First-principles data

DFT-PBEsol run on sphalerite (zinc sulfide) finished: compression modulus = 80 GPa; vs lab value: bulk modulus 76.6 GPa (β)
MS2 run on anhydrite (CaSO4) in Cmcm, (100) surface, 10.5 Å film finished: valence band maximum below the vacuum level = 7.61 eV
HSE06@PBE run on HgO8SSeZn in Pm finished: calculated maximum gap around the Fermi energy = 3.581 eV, calculated gap between the highest occupied and lowest unoccupied levels = 3.581 eV
SCAN run on B2InO6V in R-3 (remark: doubtful: it includes the strain energy of another functional's geometry) finished: E_mix (ref. InBO3 and VBO3, both R-3c) = 3.001 meV atom⁻¹
DFT-PBEsol run on CNNb2 in P-3m1, neutral N_i defect, 36-atom cell finished: average DOS within approximately ±0.4 eV of the Fermi level = 0.382 states/eV per atom
PBE+D3(BJ) run on BrCl2P3Zn6 in P31m finished: highest Γ-point phonon frequency of the simulation cell = 405.5 1/cm
rigid-ion Morse (force field) run on GeO8SiSnZr in I-4 finished: second-order elastic constant C44 = 59.66 GPa, highest Γ-point phonon frequency of the simulation cell = 909.4 1/cm, E_mix (ref. Zr2GeSiO8 and Sn2GeSiO8, both I-4) = 0.407 meV atom⁻¹
DFT-PBE run on Cs2ReCl6 (cesium hexachlororhenate) in Fm-3m finished: largest single-site spin moment (m_max) = 2.339 μB
DFT-PBE run on YAlO3 (yttrium orthoaluminate) in R-3c, (11-20) surface plane, 5.3 Å film finished: average nearest-neighbor distance = 1.927 Å, film thickness t from the outermost nuclear positions = 4.485 Å, minimum nearest-neighbour distance = 1.814 Å
HSE03 run on AlGaInP3 in P3m1 finished: calculated maximum gap around the Fermi energy = 1.674 eV, calculated gap between the highest occupied and lowest unoccupied levels = 1.674 eV
vdW-DF-C09 run on hexagonal antiperovskite Ba3NSb finished: ΔHf = -1.20 eV atom⁻¹
DFT-PBE run on Mn2Se4Zn in I41/amd finished: average DOS within approximately ±0.4 eV of the Fermi level = 0.444 states/eV per atom, spin polarisation in the vicinity of the Fermi level = 60.51 %, largest single-site spin moment (m_max) = 3.769 μB
DFT-PBEsol run on Ge2MoO6Si, freestanding sheet finished: net spin moment = 0.20 μB/atom
DFT-PBE run on AuCuSn2(010) surface in Imm2, 5.3 Å film finished: average nearest-neighbor distance = 2.681 Å, film thickness t from the outermost nuclear positions = 4.774 Å, minimum nearest-neighbour distance = 2.453 Å
DFT-PBE run on B1 potassium chloride(001) surface, 15.6 Å film finished: CBM depth below vacuum = 1.18 eV; vs lab value: KCl (Fm-3m): electron affinity 0.4 eV
PBE+D3(BJ) run on CuAu-ordered AsGa2P finished: compression modulus = 77 GPa
rev-vdW-DF2 run on Co8NbTi3 in P-4m2, neutral V_Ti defect (next to 12 Co, 2 Nb and 2 Ti), 24-atom cell finished: average DOS within approximately ±0.4 eV of the Fermi level = 1.391 states/eV per atom
DFT-r2SCAN run on S3SeZn4 in P-43m, neutral V_Se defect, 32-atom cell, from the pure elements finished: formation energy = 3.94 eV
LAK run on Ni4ZnZr in F-43m, Hf_Zr defect, 1 in 4 finished: average DOS within approximately ±0.4 eV of the Fermi level = 0.650 states/eV per atom
LAK run on B2 RuTi in Pm-3m finished: average DOS within approximately ±0.4 eV of the Fermi level = 0.225 states/eV per atom
HSE06@PBE run on Al2As5Ga3 in Cm finished: calculated min. direct gap = 1.712 eV; vs lab value: Al0.40Ga0.60As (alloy, F-43m): band gap 1.92 eV (film, 296 K, band-edge photoluminescence peak energy, composition by AES)
DFT-r2SCAN run on Ga2O6ScY in R3 finished: ΔHf = -2.88 eV atom⁻¹
PET-OMat-S (machine-learned potential) run on wurtzite AlN in P63mc, C substituting for N, 1 in 18 finished: substitution energy E_sub = 4.50 eV
DFT-PBEsol run on rutile-type molybdenum dioxide(001) surface, 6.7 Å film finished: average DOS within approximately ±0.2 eV of the Fermi level = 0.240 states/eV per atom
DFT-r2SCAN run on CSi5 in P-6m2, neutral V_C defect, 36-atom cell, Si-rich finished: formation energy = 1.51 eV
vdW-DF-cx run on Co2FeNi(110) surface in P4/mmm, 3.5 Å film finished: calculated energy gap = 0.00 eV
DFT-PBE run on GeNiRuSi(001) surface in P21, 9.4 Å film (remark: doubtful: it includes the strain energy of another functional's geometry) finished: surface formation energy = 1.51 J m-2
rVV10 run on Ge2SSe in P21/m finished: mean interlayer spacing ⟨d⟩ = 5.532 Å
DFT-PBEsol run on GaInPSb(11-20) surface in R3m, 6.4 Å film finished: CBM depth below vacuum = 4.60 eV
DFT-PBE run on HfTa2Te8Zr in P2/m, Nb_Ta defect (site 2 of 2), 1 in 4 finished: average DOS within approximately ±0.4 eV of the Fermi level = 0.456 states/eV per atom
DFT-PBE run on N3NbTa2 in R32, neutral V_Ta defect, 24-atom cell (remark: doubtful: the moment doesn't fit the electron count, so bands are partly filled on this k-mesh) finished: total spin magnetic moment of the cell = 1.143 μB, largest single-site spin moment (m_max) = 0.214 μB
DFT-PBEsol run on B4MoV in Pmmm, neutral v_B defect (site 2 of 2), 24-atom cell finished: average DOS within approximately ±0.4 eV of the Fermi level = 0.391 states/eV per atom